* CoF2 (110) surface, top Co atom (originally bonded to 5 F) carrying 2 Cl (the surface has 2 F fewer), 1.25 nm² cell: r2SCAN+rVV10 (remark: a structure isn't fully relaxed) atoms-in-molecules (AIM) Bader charge of Co 1.42 e, Σq_Bader over the ligands -1.23 e, Δz(Co), outward positive 0.10 angstrom, length of the shortest bond between Co and a surface atom 2.02 angstrom, no. of Co-surface bonds left 4